Q: What does r²SCAN+rVV10 shifted to the HSE06 gap give for Mg4CdSe5 [P3m1]?
A: The refractive index at long wavelengths is 2.15, the electronic permittivity is 4.64, the refractive index at 589 nm is 2.26, the birefringence at long wavelengths is 0.016, the birefringence at 589 nm is 0.010 and the onset of direct absorption at 1 per μm is 2.64 eV.

Q: What does r²SCAN+rVV10 shifted to the HSE06 gap give for Sc(OH)2Cl [P2_1/m]?
A: The refractive index at long wavelengths is 1.89, the electronic permittivity is 3.57, the refractive index at 589 nm is 1.92, the birefringence at long wavelengths is 0.113, the birefringence at 589 nm is 0.122 and the Abbe number is 41.

Task: estimate the r²SCAN shifted to the HSE06 gap result for AgPtF6 [P-1].
Answer: refractive index at long wavelengths 2.22, electronic permittivity 4.94, refractive index at 589 nm 2.68, birefringence at long wavelengths 0.246, birefringence at 589 nm 0.254 and onset of direct absorption at 1 per μm 1.80 eV

Task: estimate the r²SCAN shifted to the HSE06 gap result for K3Ag2HP4O14 [P-1].
Answer: refractive index at long wavelengths 1.79, electronic permittivity 3.22, refractive index at 589 nm 2.12, birefringence at long wavelengths 0.541, birefringence at 589 nm 1.234 and onset of direct absorption at 1 per μm 2.48 eV

Q: What does r²SCAN+rVV10 shifted to the HSE06 gap give for KAuPSeS2 [C2/m]?
A: The refractive index at long wavelengths is 2.41, the electronic permittivity is 5.82, the refractive index at 589 nm is 2.60, the birefringence at long wavelengths is 0.086, the birefringence at 589 nm is 0.096 and the onset of direct absorption at 1 per μm is 2.33 eV.

Q: What does r²SCAN shifted to the HSE06 gap give for Y(SO4)(OH) [P21/c]?
A: The refractive index at long wavelengths is 1.69, the electronic permittivity is 2.87, the refractive index at 589 nm is 1.71, the birefringence at long wavelengths is 0.013, the birefringence at 589 nm is 0.014 and the Abbe number is 72.

Task: estimate the r²SCAN shifted to the HSE06 gap result for La2AcGaN4 [Cmcm].
Answer: refractive index at long wavelengths 2.67, electronic permittivity 7.14, refractive index at 589 nm 2.91, birefringence at long wavelengths 0.123, birefringence at 589 nm 0.270 and onset of direct absorption at 1 per μm 1.81 eV

Task: estimate the r²SCAN shifted to the HSE06 gap result for SrGe(AsO4)2 [C2/m].
Answer: refractive index at long wavelengths 1.75, electronic permittivity 3.05, refractive index at 589 nm 1.77, birefringence at long wavelengths 0.054, birefringence at 589 nm 0.056 and Abbe number 52

Q: What does r²SCAN+U shifted to the HSE06 gap give for Co2V2O5(SeO3)2 [P21/m]?
A: The refractive index at long wavelengths is 2.11, the electronic permittivity is 4.45, the refractive index at 589 nm is 2.20, the birefringence at long wavelengths is 0.195, the birefringence at 589 nm is 0.228 and the Abbe number is 15.

Q: What does r²SCAN shifted to the HSE06 gap give for ordered Na0.25Li0.75PaO3 [Im-3]?
A: The refractive index at long wavelengths is 1.97, the electronic permittivity is 3.89, the refractive index at 589 nm is 2.01, the Abbe number is 36, the onset of direct absorption at 1 per μm is 5.37 eV and the theoretical onset above band gap is 0.34 eV.

Q: What does r²SCAN shifted to the HSE06 gap give for AgBi2TaO6 [P2_1/c]?
A: The refractive index at long wavelengths is 2.33, the electronic permittivity is 5.41, the refractive index at 589 nm is 2.42, the birefringence at long wavelengths is 0.084, the birefringence at 589 nm is 0.100 and the Abbe number is 19.

Q: What does r²SCAN+U shifted to the HSE06 gap give for Fe2OF3 [Amm2]?
A: The refractive index at long wavelengths is 1.81, the electronic permittivity is 3.26, the refractive index at 589 nm is 1.88, the birefringence at long wavelengths is 0.207, the birefringence at 589 nm is 0.273 and the onset of direct absorption at 1 per μm is 3.21 eV.

Q: What does r²SCAN+rVV10 shifted to the HSE06 gap give for MnAs4S7 [C2/m]?
A: The refractive index at long wavelengths is 4.03, the electronic permittivity is 16.3, the refractive index at 589 nm is 5.18, the birefringence at long wavelengths is 1.498, the birefringence at 589 nm is 2.475 and the onset of direct absorption at 1 per μm is 1.13 eV.

Task: estimate the r²SCAN shifted to the HSE06 gap result for Ag2AuAsS4 [I-4].
Answer: refractive index at long wavelengths 3.06, electronic permittivity 9.36, refractive index at 589 nm 3.35, birefringence at long wavelengths 0.062, birefringence at 589 nm 0.670 and onset of direct absorption at 1 per μm 0.93 eV

Task: estimate the r²SCAN+rVV10 shifted to the HSE06 gap result for K2BaThS4 [P2/m].
Answer: refractive index at long wavelengths 2.10, electronic permittivity 4.40, refractive index at 589 nm 2.19, birefringence at long wavelengths 0.121, birefringence at 589 nm 0.147 and Abbe number 15

Q: What does r²SCAN shifted to the HSE06 gap give for LiBa4W2N7 [P2/c]?
A: The refractive index at long wavelengths is 2.36, the electronic permittivity is 5.59, the refractive index at 589 nm is 2.50, the birefringence at long wavelengths is 0.079, the birefringence at 589 nm is 0.088 and the Abbe number is 13.

Q: What does r²SCAN shifted to the HSE06 gap give for Li6CrF12 [R-3]?
A: The refractive index at long wavelengths is 2.40, the electronic permittivity is 5.77, the refractive index at 589 nm is 1.70, the birefringence at long wavelengths is 0.014, the birefringence at 589 nm is 1.709 and the onset of direct absorption at 1 per μm is 1.38 eV.

Q: What does r²SCAN+U+rVV10 shifted to the HSE06 gap give for NH4CoPO4·H2O [Pnma]?
A: The refractive index at long wavelengths is 1.63, the electronic permittivity is 2.64, the refractive index at 589 nm is 1.64, the birefringence at long wavelengths is 0.031, the birefringence at 589 nm is 0.032 and the Abbe number is 65.

Task: estimate the r²SCAN shifted to the HSE06 gap result for Cs3ScF6 [P4/mnc].
Answer: refractive index at long wavelengths 1.50, electronic permittivity 2.25, refractive index at 589 nm 1.51, birefringence at long wavelengths 0.002, birefringence at 589 nm 0.002 and Abbe number 79

Q: What does r²SCAN+U+rVV10 shifted to the HSE06 gap give for Bi2MnBr8 [C2/m]?
A: The refractive index at long wavelengths is 2.31, the electronic permittivity is 5.33, the refractive index at 589 nm is 2.44, the birefringence at long wavelengths is 0.186, the birefringence at 589 nm is 0.217 and the Abbe number is 13.

Task: estimate the r²SCAN+rVV10 shifted to the HSE06 gap result for orthorhombic BaCl2.
Answer: refractive index at long wavelengths 1.78, electronic permittivity 3.16, refractive index at 589 nm 1.80, birefringence at long wavelengths 0.012, birefringence at 589 nm 0.013 and Abbe number 46
Measurements on it find a refractive index of 1.736 (α).

Task: estimate the r²SCAN+U+rVV10 shifted to the HSE06 gap result for KCuCrCl6 [C2].
Answer: refractive index at long wavelengths 1.79, electronic permittivity 3.21, refractive index at 589 nm 1.84, birefringence at long wavelengths 0.126, birefringence at 589 nm 0.159 and Abbe number 19

Task: estimate the r²SCAN+rVV10 shifted to the HSE06 gap result for Ag3TeI [R3].
Answer: refractive index at long wavelengths 2.89, electronic permittivity 8.33, refractive index at 589 nm 3.25, birefringence at long wavelengths 0.093, birefringence at 589 nm 0.118 and onset of direct absorption at 1 per μm 1.64 eV

Q: What does r²SCAN+rVV10 shifted to the HSE06 gap give for KLu5S8 [C2/m]?
A: The refractive index at long wavelengths is 2.31, the electronic permittivity is 5.32, the refractive index at 589 nm is 2.42, the birefringence at long wavelengths is 0.089, the birefringence at 589 nm is 0.111 and the Abbe number is 15.

Q: What does r²SCAN+U+rVV10 shifted to the HSE06 gap give for KCu2MoBr8 [P-1]?
A: The refractive index at long wavelengths is 2.15, the electronic permittivity is 4.64, the refractive index at 589 nm is 2.09, the birefringence at long wavelengths is 0.411, the birefringence at 589 nm is 0.656 and the onset of direct absorption at 1 per μm is 1.35 eV.

Q: What does r²SCAN+rVV10 shifted to the HSE06 gap give for Rb2Tb2NpS6 [C2/m]?
A: The refractive index at long wavelengths is 2.09, the electronic permittivity is 4.35, the refractive index at 589 nm is 2.17, the birefringence at long wavelengths is 0.151, the birefringence at 589 nm is 0.185 and the Abbe number is 17.

Task: estimate the r²SCAN+rVV10 shifted to the HSE06 gap result for Ba2Mg2Bi3 [C2/m].
Answer: refractive index at long wavelengths 3.47, electronic permittivity 12.0, refractive index at 589 nm 3.99, birefringence at long wavelengths 0.313, birefringence at 589 nm 0.433 and onset of direct absorption at 1 per μm 0.86 eV

Q: What does r²SCAN shifted to the HSE06 gap give for SrCaCdO2Cl2 [Cm]?
A: The refractive index at long wavelengths is 1.80, the electronic permittivity is 3.25, the refractive index at 589 nm is 1.83, the birefringence at long wavelengths is 0.019, the birefringence at 589 nm is 0.022 and the Abbe number is 37.

Q: What does r²SCAN+rVV10 shifted to the HSE06 gap give for KSr2AcSe4 [P2/m]?
A: The refractive index at long wavelengths is 2.21, the electronic permittivity is 4.88, the refractive index at 589 nm is 2.33, the birefringence at long wavelengths is 0.058, the birefringence at 589 nm is 0.074 and the onset of direct absorption at 1 per μm is 3.25 eV.

Q: What does r²SCAN shifted to the HSE06 gap give for Sr2Pb2ErCu3O8 [P4/mmm]?
A: The refractive index at long wavelengths is 2.44, the electronic permittivity is 5.97, the refractive index at 589 nm is 2.73, the birefringence at long wavelengths is 0.184, the birefringence at 589 nm is 0.325 and the onset of direct absorption at 1 per μm is 2.26 eV.

Q: What does r²SCAN shifted to the HSE06 gap give for LiLa2TcO6 [P2_1/c]?
A: The refractive index at long wavelengths is 2.52, the electronic permittivity is 6.35, the refractive index at 589 nm is 1.06, the birefringence at long wavelengths is 0.238, the birefringence at 589 nm is 1.097 and the onset of direct absorption at 1 per μm is 1.52 eV.

Q: What does r²SCAN shifted to the HSE06 gap give for LiGdCl4 [I4_1/a]?
A: The refractive index at long wavelengths is 1.75, the electronic permittivity is 3.08, the refractive index at 589 nm is 1.78, the birefringence at long wavelengths is 0.013, the birefringence at 589 nm is 0.014 and the Abbe number is 52.